## hexagonal YCo$_{3}$Zn$_{2}$ (No. 191)
DFT (r2SCAN) results
bare intraband plasma frequency ħω_p: 4.42 eV
minimum principal-axis bare plasma energy ħω_p,min: 3.43 eV
energy of the lowest-lying plasmon: 13.78 eV
quasi-static Q$_{LSPR}$ (−ε$_{1}$/ε$_{2}$) at 633 nm: 0.19
solar absorptance at zero transmittance: 39 %
daylight transmittance of a 10 nm film: 26 %